{"formula": "GeBiSbTe₄", "sg": "R3m", "xc": "optB86b-vdW", "remark": "doubtful: it includes the strain energy of another functional's geometry", "energy of formation [eV per atom]": -0.16}
{"formula": "TiAlN2", "sg": "P3m1", "xc": "PET-OMat-S (machine-learned potential)", "energy of formation [eV per atom]": -1.31}
{"formula": "cubic SrTiO₃", "case": "phosphorus substituting for oxygen, 1 of 24 replaced", "xc": "DFT (r2SCAN)", "net spin moment of the cell [μB]": 1, "largest spin moment on one atom [μB]": 0.330}
{"formula": "beta-HgS(110)", "sg": "F4̄3m", "case": "14.6 Å thick layer", "xc": "DFT-PBE", "electron affinity [eV]": 5.26}
{"formula": "CuScSe₂", "sg": "I4̄2d", "xc": "DFT-PBE", "remark": "doubtful: it includes the strain energy of another functional's geometry", "energy of formation [eV per atom]": -0.97}
{"formula": "NaSnSb", "sg": "P6₃mc", "xc": "DFT (r2SCAN)", "lattice constant a [Å]": 4.319, "lattice constant c [Å]": 11.82}
{"formula": "CaCu5-type LaCu₅", "sg": "P6/mmm", "case": "hafnium substituting for lanthanum, doped with 16.7% hafnium", "xc": "DFT (r2SCAN)", "density of states within about 0.4 eV of the Fermi level [states/eV per atom]": 0.564}
{"formula": "AsSbS3", "sg": "C2/m", "xc": "PET-OMat-S+D3(BJ) (machine-learned potential)", "shear modulus (Hill average) [GPa]": 11.73, "Young's modulus (Hill average) [GPa]": 30.37, "highest zone-centre vibration of the computed cell [cm⁻¹]": 348.6, "Poisson's ratio (Hill average)": 0.294}
{"formula": "chalcopyrite BeSnAs₂(110)", "sg": "I4̄2d", "case": "11.9 Å thick layer", "xc": "DFT (r2SCAN)", "calculated smallest direct gap [eV]": 1.004}
{"formula": "ordered TlCl₀.₅I₀.₅", "sg": "Amm2", "case": "isolated sheet, 1-layer-thick film", "xc": "DFT (LDA)", "remark": "doubtful", "electron affinity [eV]": 3.16}
{"formula": "Ga₂Al₂AsSb₃", "sg": "Pm", "case": "neutral gallium-on-antimony antisite (site 1 of 3), 32-site supercell, all Δμ = 0 relative to the elemental phases", "xc": "DFT (LDA)", "remark": "doubtful", "defect formation energy [eV]": 1.61}
{"formula": "BiSb₇S₆Se₆", "case": "isolated sheet", "xc": "DFT (LDA)", "calculated band gap [eV]": 0.66}
{"formula": "CaNiZnP2", "sg": "I-4m2", "case": "(100) surface, 7.7 Å film", "xc": "PBE+rVV10L", "work function [eV]": 3.72}
{"formula": "Ag₄BC₃", "sg": "P6̄m2", "xc": "SevenNet-0 (machine-learned potential)", "highest zone-centre vibration of the computed cell [cm⁻¹]": 1946}
{"formula": "Li3Sb", "sg": "Fm-3m", "xc": "PBE+D3(BJ)", "calculated widest gap near the Fermi level [eV]": 0.722, "calculated gap between filled and empty levels [eV]": 0.722, "experiment": "band gap = 1.25 eV (β)"}
{"formula": "Hf3VO8", "sg": "Cm", "xc": "SevenNet-0 (machine-learned potential)", "volume [Å³ per atom]": 14.1}